Simulation summary

vdW-DF2 gives the (11-20) surface of CoNi2Zn [No. 166] (7.5 Å thick film) a work function Φ of 4.85 eV.
DFT (r2SCAN) gives the (100) surface of Nb7Ru [No. 139] (9.1 Å thick film) a work function Φ of 4.45 eV.
DFT-PBEsol predicts that the (11-20) surface of BaPtAl2 [No. 160] (6.5 Å thick film) has a work function Φ of 3.10 eV.
DFT-PBEsol gives a (101)-oriented film of Zr3Fe2Au (thickness t ≈ 9 Å (ordered-cell indices), Mn substitution at the outermost Fe sites) a work function Φ of 3.79 eV.
DFT (r2SCAN) predicts that the (010) surface of Pt5NiGeSi2 [No. 38] (5.8 Å thick film) has a work function Φ of 5.21 eV.
hybrid DFT (HSE06) predicts that the (110) surface of InNiSb [No. 216] (6.6 Å thick film) has a work function Φ of 4.64 eV.
DFT (r2SCAN) predicts that the (001) surface of Ta6WC7 [No. 12] (13.9 Å thick film) has a work function Φ of 3.89 eV.
r²SCAN+SOC gives the (101) surface of TiW2 [No. 139] (11.9 Å thick film) a work function Φ of 4.04 eV.
DFT-PBEsol predicts that a (11-20)-oriented film of RuAgCu2 (~8 Å thick, outermost Ag replaced by Mg) has a work function Φ of 3.92 eV.
DFT-PBEsol gives the (100) surface of BaPt2Ga2 [No. 129] (6.7 Å thick film) a work function Φ of 3.53 eV.
DFT (LDA) predicts that the (110) surface of ScZrZn2 [No. 225] (7.0 Å thick film) has a work function Φ of 4.23 eV.
hybrid DFT (HSE06) predicts that the (110) surface of YZrN2 [No. 123] (4.7 Å thick film) (remark: doubtful) has a work function Φ of 2.38 eV.
r²SCAN+rVV10 predicts that the (010) surface of V5Cu [Cmmm] (12.0 Å film) has a work function Φ of 4.89 eV.
DFT (r2SCAN) gives the (110) surface of Ir4Rh5Ni [No. 123] (3.8 Å thick film) a work function Φ of 5.31 eV.
DFT-PBEsol predicts that the (100) surface of WIr3 [No. 59] (8.7 Å thick film) has a work function Φ of 5.41 eV.
SOGGA predicts that the (001) surface of Co5Ga6 [No. 71] (18.0 Å thick film) has a work function Φ of 4.72 eV.
r²SCAN+D3(BJ)-ATM predicts that the (0001) surface of BaMo3Se3 [No. 176] (11.2 Å thick film) has a work function Φ of 3.13 eV.
hybrid DFT (HSE06) gives the (11-20) surface of NiCu5 [No. 164] (7.5 Å thick film) (remark: doubtful) a work function Φ of 4.28 eV.
HSEsol gives the (100) surface of RhNi3 [No. 139] (3.5 Å thick film) a work function Φ of 4.65 eV.
DFT-PBEsol predicts that Ta substituting for W (next to 6 Se) in a sheet of W2Mo3S2Se8 (25% Ta) has a work function Φ of 5.41 eV.
N12 predicts that a 2D form of SnSiTe3 [No. 162] (2-layer) has a work function Φ of 4.51 eV.
DFT (r2SCAN) predicts that the (11-20) surface of Al2B3P4As [No. 160] (5.2 Å thick film) has a work function Φ of 5.13 eV.
DFT (r2SCAN) gives a neutral copper-on-tin antisite defect in a sheet of Cu2SnBr6 (36 atoms per supercell) a work function Φ of 6.17 eV.
DFT (r2SCAN) gives the (10-10) surface of MgAu4CuAl2 [R-3m] (3.9 Å film) a work function Φ of 4.24 eV.
hybrid DFT (HSE06) predicts that the (100) surface of Ti2Pt2Pd [No. 127] (3.6 Å thick film) has a work function Φ of 4.38 eV.
vdW-DF-cx gives the (100) surface of Ga5Al7 [C2/m] (6.6 Å film) a work function Φ of 4.19 eV.
DFT (LDA) predicts that the (010) surface of PdSnS [No. 29] (18.3 Å thick film) has a work function Φ of 4.36 eV.
hybrid DFT (HSE06) gives the (010) surface of Sc6Ir5Pt [No. 65] (6.6 Å thick film) a work function Φ of 4.25 eV.
DFT (LDA) gives the (10-11) surface of Pt2NiIn4 [No. 166] (3.6 Å thick film) a work function Φ of 4.25 eV.
hybrid DFT (HSE06) predicts that a (100)-oriented film of HfCuSi2 (~7 Å thick, outermost Cu replaced by Ag) has a work function Φ of 4.48 eV.
HSE12s predicts that the (100) surface of BaPtIn3 [No. 129] (4.8 Å thick film) has a work function Φ of 3.12 eV.
vdW-DF-cx gives a (111) film of Pd6Zn2B (about 9 Å thick (on the ordered crystal's own axes), with Ni for the outermost Pd) a work function Φ of 4.63 eV.